First-principles data

cinnabar-type HgSe (+2.25% biaxial strain in the (0001) plane, other dimensions held) was studied in PBE+D3(BJ), where its average nearest-neighbour interatomic distance equals 2.544 Å, its shortest bond length from Hg to its first coordination sphere equals 2.544 Å and its longest Hg–X distance (X = first-shell neighbor) equals 2.544 Å. Within GGA-PBEsol, a sheet of TiOCl (-1.2% biaxial strain in its plane) is found to have an average nearest-neighbour interatomic distance of 2.112 Å, a separation of the outermost nuclei along the surface normal of 4.995 Å, a shortest bond length from Cl to its first coordination sphere of 2.389 Å and a longest Cl–X distance (X = first-shell neighbor) of 2.389 Å. the hafnium zirconium silicide HfZr₃Si₈ (#21) (on the lattice of HfTi3Si8) was studied in GGA-PBE, where its average nearest-neighbour interatomic distance equals 2.563 Å and its Zr-site bond distance averaged over the first neighbor shell equals 2.834 Å. the niobium oxide Nb₂O₅ (#11) (+2.4% uniaxial strain along [100], other dimensions held) was studied in PBE+D3(BJ), where its average nearest-neighbour interatomic distance equals 1.846 Å, its shortest bond length from O to its first coordination sphere equals 1.717 Å and its longest O–X distance (X = first-shell neighbor) equals 2.188 Å. Within r²SCAN, the platinum tin silicide Pt₂SnSi (#31) (+2% biaxial strain in the (001) plane, other dimensions held) is found to have an average nearest-neighbour interatomic distance of 2.550 Å, a shortest bond length from Pt to its first coordination sphere of 2.462 Å and a longest Pt–X distance (X = first-shell neighbor) of 3.032 Å. Within GGA-PBE, zinc-blende BN (-2.4% biaxial strain in the (001) plane, other dimensions held) is found to have an average nearest-neighbour interatomic distance of 1.544 Å, a shortest bond length from N to its first coordination sphere of 1.544 Å and a longest N–X distance (X = first-shell neighbor) of 1.544 Å. ZrWS₂Te₂ (#6) (+2.4% uniaxial strain along [010], other dimensions held) was studied in PBE+D3(BJ), where its average nearest-neighbour interatomic distance equals 2.589 Å, its shortest bond length from Zr to its first coordination sphere equals 2.481 Å and its longest Zr–X distance (X = first-shell neighbor) equals 2.533 Å. Within PBE+D3(BJ), the hafnium platinum selenide HfPtSe₄ (#10) (+2% biaxial strain in the (100) plane, other dimensions held) is found to have an average nearest-neighbour interatomic distance of 2.584 Å, a shortest bond length from Hf to its first coordination sphere of 2.667 Å and a longest Hf–X distance (X = first-shell neighbor) of 2.687 Å. Within GGA-PBEsol, the hafnium chromium antimonide HfCrSb₂ (#164) (+2% biaxial strain in the (0001) plane, other dimensions held) is found to have an average nearest-neighbour interatomic distance of 2.779 Å, a shortest bond length from Hf to its first coordination sphere of 2.930 Å and a longest Hf–X distance (X = first-shell neighbor) of 3.132 Å. the indium niobium sulfide InNbS₄ (#187) (+3% uniaxial strain along [11-20], other dimensions held) was studied in PBE+D3(BJ), where its average nearest-neighbour interatomic distance equals 2.549 Å, its shortest bond length from Nb to its first coordination sphere equals 2.493 Å and its longest Nb–X distance (X = first-shell neighbor) equals 2.508 Å. Within GGA-PBE, Pb2HfTiO6 (P4mm) (+1.6% biaxial strain in the (001) plane, other dimensions held) is found to have an average nearest-neighbour interatomic distance of 2.089 Å, a shortest bond length from O to its first coordination sphere of 1.783 Å and a longest O–X distance (X = first-shell neighbor) of 2.087 Å. Within PBE+D3(BJ), the titanium vanadium sulfide TiVS₄ (#164) (on the lattice of TiSnS4) is found to have an average nearest-neighbour interatomic distance of 2.441 Å and an average distance from the V site to its 6 nearest neighbors of 2.428 Å.